The (100) surface plane of Au3In [Pmmn, No. 59] (film 9.4 angstroms in thickness) was studied in LDA, where its D(E) averaged from about 0.2 eV below to about 0.2 eV above E_F equals 0.401 states/eV per atom.
Within rVV10, Ge2SSe [Pmc2_1, No. 26] is found to have a unit cell dimension a of 3.831 Å, a b-axis lattice constant of 4.491 Å, a lattice parameter c of 11.02 Å, a crystal density of 4.489 g/cm³, an average nearest-neighbour interatomic distance of 2.513 Å and a mean interlayer spacing ⟨d⟩ of 5.510 Å.
The point defect Cl_Se in PtSeTe [P3m1, No. 156] (1/9 substitution) was studied in PBE+D3(BJ), where its D(E) averaged from about 0.4 eV below to about 0.4 eV above E_F equals 0.353 states/eV per atom.
The (001) surface plane of diamond-cubic germanium [Fd-3m, No. 227] (H-terminated 5.7 Å slab) was studied in PBEsol, where its γ (relative to bulk and molecular H2) equals 0.596 J m⁻².
Within PET-OMat-S (machine-learned potential), TiCrC2 [R-3m, No. 166] is found to have a mean atomic volume of 9 Å3/atom.
Within SevenNet-l3i5 (machine-learned potential), Nb2Cr2CN [P4mm, No. 99] is found to have a lowest ω_opt(Γ) (< 0 if imaginary) of -62.57 1/cm.
ScAlB10N12 [Imm2, No. 44] was studied in r²SCAN (remark: doubtful: it includes the strain energy of another functional's geometry), where its ΔH_mix relative to AlB5N6 (P-62m) and ScB5N6 (P-62m) equals 18.15 meV/atom.
PbZnS2 [Cm, No. 8] was studied in RPBE (remark: doubtful: it includes the strain energy of another functional's geometry), where its ΔE_f equals -0.4 eV atom⁻¹.
A sheet of TiPtSe2Te2 [P3m1] (2 layers) was studied in r²SCAN+SOC (remark: doubtful), where its vacuum work function equals 5.1 eV.
Within PBE, the (11-20) surface plane of Mg2BeCd2Te5 [R3m, No. 160] (film 6.8 angstroms in thickness) is found to have an electron affinity of 3.6 eV.
A neutral Ti vacancy (site 1 of 2) in LiSbTi2S6 [R3] (30-atom cell) was studied in PBE (remark: doubtful: the moment doesn't fit the electron count, so bands are partly filled on this k-mesh), where its total spin magnetic moment of the cell equals 0.918 μ_B and its maximum site-projected spin moment equals 0.107 μ_B.
Within PBEsol, Mg substituting for Cd in Ag5CdSn2 [Pmm2] (1 in 4) is found to have a D(E) averaged from about 0.4 eV below to about 0.4 eV above E_F of 0.264 states/eV per atom.